Simulation summary

[r²SCAN+rVV10] ordered AlGe0.75Si0.25Se (space group P3m1), (11-20) surface: surface energy = 0.95 J/m²
[r²SCAN+rVV10] MnNS (space group C2/m), (001) surface: surface energy = 0.08 J/m²
[DFT (r2SCAN)] Mn6NbV2 (space group I4/mmm), (110) surface: surface energy = 1.96 J/m²
[DFT (r2SCAN)] CMgN4SrZr3 (space group R3m), (10-17) surface: surface energy = 1.47 J/m²
[DFT (r2SCAN)] BaNbO6RuSr (space group P63/mmc), (10-13) surface: surface energy = 1.38 J/m²
[DFT (r2SCAN)] BeF6Pd (space group P21/c), (010) surface: surface energy = 0.35 J/m²
[DFT (r2SCAN)] La5Rh3Se2 (space group R-3m), (01-18) surface: surface energy = 0.79 J/m²
[r²SCAN+rVV10] InSbSn3 (space group Imma), (011) surface (remark: perhaps lowered by a distortion): surface energy = 0.68 J/m²
[DFT (r2SCAN)] Fe2S8SiZn3 (space group Pc), (120) surface (remark: perhaps lowered by a distortion): surface energy = 0.56 J/m²
[DFT (r2SCAN)] B3Co4Mn2 (space group Pmma), (201) surface: surface energy = 2.61 J/m²
[DFT (r2SCAN)] KNdO12P4 (space group P21), (011) surface (remark: may be polar): surface energy = 0.98 J/m²
[DFT (r2SCAN)] ordered FeGe0.75Si0.25 (space group R3), (01-12) surface: surface energy = 1.26 J/m²